CsNaTiO3 (space group Cmcm), Se substituting for O (6-fold site), 1 in 24 | MACE-MPA-0+D3(BJ) (machine-learned potential) | substitution energy E_sub 3.85 eV
MgCu2SnTe4 (space group #121), Pb incorporated on the Sn sublattice, 1 out of 4 | PBEsol | substitution energy E_sub 0.44 eV
Ti3MnRh2 (space group #123), Zr incorporated on the Ti sublattice (14-fold site), 1 out of 12 | r²SCAN | substitution energy E_sub 0.55 eV
MoRu2Ni (space group P4/mmm), Fe substituting for Ru, 1 in 16 | PBEsol | substitution energy E_sub 0.05 eV
Pt2Al3 (space group #164), Ru incorporated on the Pt sublattice, 1 out of 18 | OFR2 (remark: doubtful: it includes the strain energy of another functional's geometry) | substitution energy E_sub 1.30 eV
HfZrBiSb (space group #164), Sn incorporated on the Sb sublattice (next to 6 Zr), 1 out of 8 | HSE06 | substitution energy E_sub 0.60 eV
GeS2 (space group #122), Ru incorporated on the Ge sublattice, 1 out of 10 | PBEsol | substitution energy E_sub 1.63 eV
BaInSb (space group #62), Si incorporated on the Sb sublattice, 1 out of 8 | r²SCAN+D3(BJ)-ATM+SOC (remark: doubtful: it includes the strain energy of another functional's geometry) | substitution energy E_sub 1.47 eV
FeSi-type PdAl, W incorporated on the Pd sublattice, 1 out of 16 | AM05 (remark: doubtful: it includes the strain energy of another functional's geometry) | substitution energy E_sub 3.49 eV
ZnAl2O4 spinel (space group Fd-3m), Ru substituting for Zn, 1 in 4 | HSE06 | substitution energy E_sub 4.53 eV
Ga5Al3AsSb7 (space group Pmm2), Sn substituting for Al (site 2 of 3), 1 in 6 | r²SCAN (remark: doubtful) | substitution energy E_sub 1.02 eV
Y2RhSi3 (space group #194), Zr incorporated on the Y sublattice (next to 12 Si), 1 out of 8 | r²SCAN | substitution energy E_sub 0.60 eV